Computed values

When CoAgCuPd in P3m1, No. 156 (+2.4% (0001) biaxial strain) is calculated with PBEsol, the volume per atom is 15 Å³ per atom.